rhombohedral VCoNiSi₃ in R3m
functional: GGA-PBEsol
D(E) averaged from about 0.4 eV below to about 0.4 eV above E_F: 0.546 states/eV per atom

Ca3TaO4 in Pm-3m
functional: GGA-PBE
remark: doubtful
D(E) averaged from about 0.4 eV below to about 0.4 eV above E_F: 0.329 states/eV per atom

trigonal B₂NSb in P3m1, at a pressure of 2 GPa
functional: r2SCAN+rVV10
remark: doubtful: the average over energy may be far from the value at the Fermi level itself, and can even change the other way
D(E) averaged from about 0.4 eV below to about 0.4 eV above E_F: 0.243 states/eV per atom

ScTi4TaGa8 in C2/m, -3% uniaxial strain along [001]
functional: GGA-PBEsol
D(E) averaged from about 0.4 eV below to about 0.4 eV above E_F: 0.667 states/eV per atom

cohenite (Fe₃C), uniaxial strain ε = -2% along [001]
functional: GGA-PBE
D(E) averaged from about 0.4 eV below to about 0.4 eV above E_F: 0.860 states/eV per atom
spin polarization P close to the Fermi level: -17.55 %
maximum site-projected spin moment: 2.003 Bohr magnetons
strain energy E_s: 2.787 meV atom⁻¹
axial stress under uniaxial loading (tensile positive): -4.104 GPa

orthorhombic Nb₃MoRu₅Co₃ in Pmm2, +2% axial strain along [001] at fixed cross-section
functional: GGA-PBE
D(E) averaged from about 0.4 eV below to about 0.4 eV above E_F: 1.102 states/eV per atom
strain energy E_s: 5.078 meV atom⁻¹
axial stress under uniaxial loading (tensile positive): 6.424 GPa

monoclinic Hf₃ScTi₄Si₈ in Pm, under biaxial strain of +0.8% in the (001) plane
functional: GGA-PBEsol
D(E) averaged from about 0.4 eV below to about 0.4 eV above E_F: 0.406 states/eV per atom
strain energy E_s: 1.944 meV atom⁻¹
average in-plane stress (σ_xx + σ_yy)/2 (tensile > 0): 2.433 GPa

trigonal Zr₄SeTe₇ in P3m1, constrained to the Mo₄SeTe₇ lattice
functional: r²SCAN
D(E) averaged from about 0.4 eV below to about 0.4 eV above E_F: 0.767 states/eV per atom

orthorhombic PtInSn in Pmmn
functional: GGA-PBEsol
D(E) averaged from about 0.4 eV below to about 0.4 eV above E_F: 0.335 states/eV per atom

tetragonal Ta₃NbS₁₀ in P4mm
functional: optB88-vdW
D(E) averaged from about 0.4 eV below to about 0.4 eV above E_F: 0.457 states/eV per atom

monoclinic Hf₂Ta₅N₇ in C2/m
functional: r²SCAN
D(E) averaged from about 0.4 eV below to about 0.4 eV above E_F: 0.335 states/eV per atom

ReMn2Cu3Al6 in C2/m, +4.5% uniaxial strain along [001]
functional: GGA-PBE
D(E) averaged from about 0.4 eV below to about 0.4 eV above E_F: 0.455 states/eV per atom
spin polarization P close to the Fermi level: -14.39 %
maximum site-projected spin moment: 2.594 Bohr magnetons
strain energy E_s: 6.493 meV atom⁻¹
axial stress under uniaxial loading (tensile positive): 3.433 GPa

monoclinic ZrWSe₄ in Pc
functional: GFN1-xTB (tight binding)
remark: doubtful: it relaxed to a cell whose proportions differ from the given one's by over 8%
D(E) averaged from about 0.4 eV below to about 0.4 eV above E_F: 0.866 states/eV per atom
arithmetic mean of the Voigt and Reuss shear moduli: 30.02 GPa
Hill Young's modulus E_H: 75.11 GPa
ν_VRH: 0.251
isotropic aggregate V_P: 3.433 km/s
transverse acoustic velocity v_T in polycrystalline form: 1.979 km/s

HfW3S4O4 in Cmmm, +0.75% biaxial strain in the (001) plane
functional: GGA-PBE
D(E) averaged from about 0.4 eV below to about 0.4 eV above E_F: 0.399 states/eV per atom
strain energy E_s: 1.547 meV atom⁻¹
average in-plane stress (σ_xx + σ_yy)/2 (tensile > 0): 2.383 GPa

trigonal Ti₃Nb₃Al₂C₄ in P3̄m1, (0001) biaxial strain, ε_∥ = +2%, ε_⊥ = 0
functional: r²SCAN
D(E) averaged from about 0.4 eV below to about 0.4 eV above E_F: 0.317 states/eV per atom
strain energy E_s: 14.50 meV atom⁻¹
average in-plane stress (σ_xx + σ_yy)/2 (tensile > 0): 8.750 GPa

monoclinic NbWMo₂S₈ in Cm, at a pressure of 4.5 GPa
functional: LDA
remark: doubtful
D(E) averaged from about 0.4 eV below to about 0.4 eV above E_F: 0.235 states/eV per atom

orthorhombic WSnSe₄ in Pmn2₁, at a pressure of 4 GPa
functional: rev-vdW-DF2
D(E) averaged from about 0.4 eV below to about 0.4 eV above E_F: 0.442 states/eV per atom

monoclinic Co₄NiSi₁₀ in C2/m, uniaxial strain ε = -1.6% along [001]
functional: optB88-vdW
D(E) averaged from about 0.4 eV below to about 0.4 eV above E_F: 0.288 states/eV per atom

trigonal GaB₅N₄P₂ in P3m1
functional: PBE+D3(BJ)
D(E) averaged from about 0.4 eV below to about 0.4 eV above E_F: 0.193 states/eV per atom

Ta2S5 in Pmm2
functional: GGA-PBE
D(E) averaged from about 0.4 eV below to about 0.4 eV above E_F: 0.309 states/eV per atom

orthorhombic Co₂NiSi₆ in Cmmm
functional: GGA-PBEsol
D(E) averaged from about 0.4 eV below to about 0.4 eV above E_F: 0.260 states/eV per atom
configurational energy (I4/mmm ordering taken as zero): -3.165 meV atom⁻¹

orthorhombic NbTi₂VO₈ in Cmm2
functional: GGA-PBE
D(E) averaged from about 0.4 eV below to about 0.4 eV above E_F: 0.385 states/eV per atom
spin polarization P close to the Fermi level: 78.87 %
maximum site-projected spin moment: 1.523 Bohr magnetons

GaIn2P3 in Cmcm
functional: GGA-PBEsol
D(E) averaged from about 0.4 eV below to about 0.4 eV above E_F: 0.405 states/eV per atom

trigonal TiMo₃Se₄Te₄ in P3m1
functional: GGA-PBE
D(E) averaged from about 0.4 eV below to about 0.4 eV above E_F: 0.327 states/eV per atom

Nb3VO8 in Cmmm
functional: r²SCAN
remark: not the ground state
D(E) averaged from about 0.4 eV below to about 0.4 eV above E_F: 0.286 states/eV per atom
spin polarization P close to the Fermi level: 59.35 %

Ga4Al4N7As in Pm
functional: GGA-PBE
D(E) averaged from about 0.4 eV below to about 0.4 eV above E_F: 0.053 states/eV per atom

monoclinic TaNbO₄ in P2₁/c
functional: TPSS
D(E) averaged from about 0.4 eV below to about 0.4 eV above E_F: 0.421 states/eV per atom

tetragonal MgVPI in P4/mmm
functional: GGA-PBE
remark: doubtful
D(E) averaged from about 0.4 eV below to about 0.4 eV above E_F: 0.642 states/eV per atom

monoclinic TaNbAl₆ in C2/m, C2/m-ordered, unlike-pair fraction 83%
functional: GGA-PBEsol
D(E) averaged from about 0.4 eV below to about 0.4 eV above E_F: 0.166 states/eV per atom
energy per atom referenced to the C2/m-ordered phase with 50% unlike pairs: -0.229 meV atom⁻¹

ZrTiSi4 in C2/m, +1.6% biaxial strain in the (100) plane, other dimensions held
functional: vdW-DF-cx
D(E) averaged from about 0.4 eV below to about 0.4 eV above E_F: 0.284 states/eV per atom

triclinic Ge₄S₅Se₃ in P1, at a pressure of 4 GPa
functional: PBE+D3(BJ)
remark: doubtful
D(E) averaged from about 0.4 eV below to about 0.4 eV above E_F: 0.181 states/eV per atom

orthorhombic Mo₃ReS₈ in Imm2
functional: r²SCAN
D(E) averaged from about 0.4 eV below to about 0.4 eV above E_F: 0.231 states/eV per atom